Ru₄C (space group R-3m), nonmagnetic calculation / DFT-r2SCAN / E_f: 0.12 eV per atom
V₂RuAg (space group I4/mmm) / DFT-r2SCAN / E_f: 0.15 eV per atom